{"formula": "Ge2PbSn3Sr3Zn6", "sg": "Fmm2, no. 42", "xc": "r2SCAN meta-GGA", "volume [Å³ per atom]": 23.6}
{"formula": "platinum nickel germanide (PtNi7Ge4)", "sg": "P-3m1, no. 164", "xc": "HSE06 hybrid DFT", "volume [Å³ per atom]": 11.9}
{"formula": "yttrium iridium oxide (Y3IrO)", "sg": "R-3c, no. 167", "xc": "r2SCAN meta-GGA", "density of states within about 0.2 eV of the Fermi level [states/eV per atom]": 0.801}
{"formula": "barium copper oxide (Ba2CuO3)", "sg": "Immm, no. 71", "case": "(001) in-plane biaxial strain of +3.6%", "xc": "DFT-LDA", "volume [Å³ per atom]": 17.0}
{"formula": "Mg5Pt3", "sg": "Cmmm", "xc": "r2SCAN meta-GGA", "remark": "doubtful", "lattice constant a [Å]": 7.022}
{"formula": "platinum selenide (Pt3Se2)", "sg": "R32, no. 155", "xc": "rev-vdW-DF2", "lowest optical phonon at the zone centre (negative if imaginary) [cm⁻¹]": 105.2}
{"formula": "barium yttrium oxide (Ba3Y4O9)", "sg": "R3, no. 146", "case": "(0001) in-plane biaxial strain of +2.4%", "xc": "HSE06+BSE", "refractive index at 589 nm with excitons": 2.086}
{"formula": "intermetallic Ca2LaAg2Al7", "sg": "R-3m, no. 166", "xc": "HSE06 hybrid DFT", "remark": "doubtful: it includes the strain energy of another functional's geometry", "energy of formation [eV per atom]": -0.39}
{"formula": "intermetallic Pt3Ni", "sg": "P4/mmm, no. 123", "xc": "AM05", "density of states within about 0.2 eV of the Fermi level [states/eV per atom]": 1.583, "mean Fermi velocity [10⁵ m/s]": 3.161, "spin polarisation near the Fermi level [%]": -21.14, "largest spin moment on one atom [μB]": 0.714}
{"formula": "GePd3SiTi", "sg": "P-6m2, no. 187", "xc": "MACE-MPA-0 (machine-learned potential)", "lowest optical phonon at the zone centre (negative if imaginary) [cm⁻¹]": -95.40}
{"formula": "intermetallic SrPtGa6", "sg": "P4/mmm, no. 123", "xc": "optB88-vdW", "density of states within about 0.2 eV of the Fermi level [states/eV per atom]": 0.322}
{"formula": "Rh2Ni", "sg": "P-3m1", "xc": "PET-OMat-S (machine-learned potential)", "bulk modulus [GPa]": 223}
{"formula": "Ge2N2O", "sg": "Cmc21", "case": "-2% uniaxial strain along [010]", "xc": "mBJ", "hole mass (harmonic mean over directions) [m_e]": 1.814}
{"formula": "CS2", "sg": "P4_2/mnm, no. 136", "xc": "PET-MAD-S 1.6+D3(BJ) (machine-learned potential)", "remark": "doubtful: it relaxed to a cell whose proportions differ from the given one's by over 8%", "volume [Å³ per atom]": 26.6}
{"formula": "C6F4I2", "sg": "P2_1/c, no. 14", "xc": "HSE12", "computed band gap [eV]": 4.40}
{"formula": "Al4As3Ga2N3", "sg": "Cm, no. 8", "xc": "LAK", "density of states within about 0.4 eV of the Fermi level [states/eV per atom]": 0.055}